DFT results

crystal & space group & functional & density of states at the Fermi energy [per eV per atom] \\
\hline
Ce1 Ga1 Ni1 & Pnma & r2SCAN meta-GGA & 1.18 \\
Cs$_3$NaSe$_6$U$_2$ & No. 12 & r2SCAN+rVV10 & 0.18 \\
manganese aluminum & Pmma & r2SCAN meta-GGA & 0.47 \\
lutetium nickel borocarbide & I4/mmm & r2SCAN meta-GGA & 0.54 \\
Ag3 Au2 Sc4 & P-3m1 & r2SCAN meta-GGA & 0.75 \\
Ga8 Ir3 Tm3 & Immm & r2SCAN meta-GGA & 0.42 \\
Au1 Pt9 Rh2 & P4/mmm & r2SCAN meta-GGA & 1.15 \\
Fe1 Nb1 Rh14 & P4/mmm & r2SCAN meta-GGA & 1.08 \\
Rh3Zn2Al & Cmmm & r2SCAN meta-GGA & 0.33 \\
Mg3 Pd13 & Amm2 & r2SCAN meta-GGA & 0.87 \\
C1 Ga1 Y3 & Imma & r2SCAN meta-GGA & 0.068 \\
Au4SnSb & C2/m & r2SCAN meta-GGA & 0.37 \\
Cu1 Ga2 La8 & C2/m & r2SCAN meta-GGA & 0.87 \\
ErCo3Ga2 & P6/mmm & r2SCAN meta-GGA & 0.54 \\
LaRhPd & Imma & r2SCAN meta-GGA & 0.57 \\
Ni1 Y3 Zn3 & Imm2 & r2SCAN meta-GGA & 0.78 \\